- a free-standing (-111) film of 6 cation layers cut from monoclinic (P21/c) HfO2, bare, doped with 1 Nb for Hf and 1 N for O per 44 Å² cell, dopants in the second cation layer: one-shot HSE06 on r2SCAN+rVV10 orbitals and geometries (remark: not checked against measurements) solution energy (taking up monoclinic NbON and giving off monoclinic HfO2) 0.400 eV per Nb